Simulation summary

transition-state theory on r2SCAN+rVV10 with PBEsol's prefactor run on single Ir adatom at a close-packed step of Ta(110) (remark: this method missed its lab check on barriers; the program warned about an electronic state; the slab's magnetism may be an artefact) finished: Γ_hop per path for step descent at 25 °C = 4.8e-20 s⁻¹, Γ_hop per path for step descent at 100 °C = 1e-13 s⁻¹, Γ_hop per path for step descent at 250 °C = 1.6e-06 s⁻¹, Γ_hop per path for step descent at 400 °C = 0.016 s⁻¹
transition-state theory on RPBE with r2SCAN+rVV10's prefactor run on individual Hf adatom at the Al(111) B-step with triangular microfacets (remark: the same calculation in r2SCAN+rVV10 missed its lab check on barriers; the adatom is metastable, as it's lower once it enters or rearranges the surface) finished: Γ_hop per path for step descent at 25 °C = 0.0041 s⁻¹, Γ_hop per path for step descent at 100 °C = 3.6 s⁻¹, Γ_hop per path for step descent at 250 °C = 7900 s⁻¹, Γ_hop per path for step descent at 400 °C = 560000 s⁻¹
transition-state theory on PBEsol run on a single Fe adatom at a B step (with a triangular microfacet) of Pt(111) (remark: the same calculation in r2SCAN+rVV10 missed its lab check on barriers) finished: Γ_hop per path for step descent at 25 °C = 1100 s⁻¹, Γ_hop per path for step descent at 100 °C = 87000 s⁻¹, Γ_hop per path for step descent at 250 °C = 1.3e+07 s⁻¹, Γ_hop per path for step descent at 400 °C = 2e+08 s⁻¹
transition-state theory on PBEsol run on lone Ag adatom at a square-microfaceted A step on Rh(111) (remark: the same calculation in r2SCAN+rVV10 missed its lab check on barriers) finished: Γ_hop per path for step descent at 25 °C = 400000 s⁻¹, Γ_hop per path for step descent at 100 °C = 8.3e+06 s⁻¹, Γ_hop per path for step descent at 250 °C = 2.6e+08 s⁻¹, Γ_hop per path for step descent at 400 °C = 1.7e+09 s⁻¹
transition-state theory on RPBE with PBEsol's prefactor run on a single Pt adatom at a close-packed step of V(110) (remark: the same calculation in r2SCAN+rVV10 missed its lab check on barriers; the program warned about an electronic state) finished: Γ_hop per path for step descent at 25 °C = 3.3e-08 s⁻¹, Γ_hop per path for step descent at 100 °C = 0.00029 s⁻¹, Γ_hop per path for step descent at 250 °C = 9.3 s⁻¹, Γ_hop per path for step descent at 400 °C = 2900 s⁻¹
transition-state theory on RPBE with r2SCAN+rVV10's prefactor run on individual Al adatom at the Ag(111) B-step with triangular microfacets (remark: the same calculation in r2SCAN+rVV10 missed its lab check on barriers; the adatom is metastable, as it's lower once it enters or rearranges the surface) finished: Γ_hop per path for step descent at 25 °C = 7.1e+06 s⁻¹, Γ_hop per path for step descent at 100 °C = 9.7e+07 s⁻¹, Γ_hop per path for step descent at 250 °C = 1.9e+09 s⁻¹, Γ_hop per path for step descent at 400 °C = 1e+10 s⁻¹
transition-state theory on RPBE with r2SCAN+rVV10's prefactor run on a single Cu adatom at an A step (with a square microfacet) of Mg(0001) (remark: the same calculation in r2SCAN+rVV10 missed its lab check on barriers; the adatom is metastable, as it's lower once it enters or rearranges the surface) finished: Γ_hop per path for step descent at 25 °C = 7.5e+08 s⁻¹, Γ_hop per path for step descent at 100 °C = 3.8e+09 s⁻¹, Γ_hop per path for step descent at 250 °C = 2.5e+10 s⁻¹, Γ_hop per path for step descent at 400 °C = 6.9e+10 s⁻¹
transition-state theory on r2SCAN+rVV10 with PBEsol's prefactor run on lone Fe adatom at a square-microfaceted A step on Hf(0001) (remark: this method missed its lab check on barriers; functionals disagree on its spin; the slab's magnetism may be an artefact; the prefactor is assumed, and may be tenfold off) finished: Γ_hop per path for step descent at 25 °C = 260 s⁻¹, Γ_hop per path for step descent at 100 °C = 33000 s⁻¹, Γ_hop per path for step descent at 250 °C = 8.2e+06 s⁻¹, Γ_hop per path for step descent at 400 °C = 1.8e+08 s⁻¹
transition-state theory on RPBE with PBEsol's prefactor run on single ruthenium adatom at the W-substituted A step (square microfacet) of Ru(0001), W in every third edge site (remark: the same calculation in r2SCAN+rVV10 missed its lab check on barriers; the added element's arrangement is assumed) finished: Γ_hop per path for step descent at 25 °C = 0.017 s⁻¹, Γ_hop per path for step descent at 100 °C = 13 s⁻¹, Γ_hop per path for step descent at 250 °C = 24000 s⁻¹, Γ_hop per path for step descent at 400 °C = 1.6e+06 s⁻¹
transition-state theory on r2SCAN+rVV10 with RPBE's prefactor run on lone Bi adatom at a square-microfaceted A step on Ni(111) (remark: this method missed its lab check on barriers) finished: Γ_hop per path for step descent at 25 °C = 1600 s⁻¹, Γ_hop per path for step descent at 100 °C = 94000 s⁻¹, Γ_hop per path for step descent at 250 °C = 9.6e+06 s⁻¹, Γ_hop per path for step descent at 400 °C = 1.3e+08 s⁻¹
transition-state theory on PBEsol with r2SCAN+rVV10's prefactor run on a single Au adatom at a close-packed step of Au(100) (remark: the same calculation in r2SCAN+rVV10 missed its lab check on barriers) finished: Γ_hop per path for step descent at 25 °C = 0.033 s⁻¹, Γ_hop per path for step descent at 100 °C = 20 s⁻¹, Γ_hop per path for step descent at 250 °C = 29000 s⁻¹, Γ_hop per path for step descent at 400 °C = 1.6e+06 s⁻¹